DFT results

Q: What does RPBE + dilute-defect thermodynamics give for the Al self-interstitial (Al$_{\mathrm{i}}$) in titanium trialuminide (Al$_3$Ti) [I4/mmm] (D022 structure) (remark: not checked against measurements; a host atom left its site as it relaxed)?
A: The effective formation energy at low temperature (stoichiometric crystal) is 2.18 eV.

Q: What does RPBE + dilute-defect thermodynamics give for Al on Os's site in OsAl [Pm-3m] (remark: not checked against measurements)?
A: The effective formation energy at low temperature (stoichiometric crystal) is 0.98 eV.